amorphous InGaZnO4, Zn atom (bonded to 4 O; 3.12 Å from the defect) at interstitial H (charge -1; as a hydroxyl; nearest metals Zn at 2.5 Å, Ga at 2.7 Å, Zn at 2.7 Å, In at 2.8 Å and Zn at 2.8 Å)
functional: r2SCAN
remark: such values missed their lab check; a learned potential made the glass; metals trap two of the electrons, and in HSE06 such forms are almost never as stable as charge +1; includes a lasting rearrangement of the glass
quadrupole coupling C_Q of ⁶⁷Zn: 28.7 MHz
field-gradient asymmetry η: 0.04